DFT results

Q: What does DFT (PBEsol) give for Li substituting for Au (site 1 of 4) in Au4CuInSn6 [R3] (1 in 8)?
A: The substitution energy is -0.14 eV.

Task: estimate the DFT (PBEsol) result for Hf substituting for Zr in Zr2Ti3VC6 [P4/mmm] (1 in 8).
Answer: substitution energy -0.30 eV

Task: estimate the PET-OMat-S (machine-learned potential) result for a neutral tantalum-on-vanadium antisite defect (Ta_V) in Ta3VN4 [P-6m2] (32-atom supercell, referenced to the pure elements).
Answer: E_f -0.29 eV

Q: What does r2SCAN meta-GGA give for Ca6O5F [C2/m]?
A: The lattice parameter along the a axis is 5.885 Å, the length of lattice vector b is 10.19 Å and the lattice parameter c is 5.878 Å.

Task: estimate the optB88-vdW result for the Sr2P (11-20) surface [R-3m] (d_slab = 8.8 Å).
Answer: DOS near E_F (about ±0.2 eV) 0.300 states/eV per atom

Task: estimate the SevenNet-0 (machine-learned potential) result for Hf2Zr4CO2 [C2/m].
Answer: cell volume per atom 16.3 Å³ per atom

Task: estimate the PET-OMAD-S (machine-learned potential) result for Hf substituting for Sc in Sc3Ir2Ga3 [P31m] (1 in 9).
Answer: substitution energy 0.09 eV

Task: estimate the rMS-RPBEl result for SrCuInSe3 [P2_1/m].
Answer: computed E_gap 0.43 eV